MnCoNi₂B₂ (Fmm2)
functional: r2SCAN meta-GGA
net magnetic moment μ: 0.8 μ_B/atom

ScFeGe (P6̄2m), FM spin arrangement
functional: r2SCAN meta-GGA
net magnetic moment μ: 0.9 μ_B/atom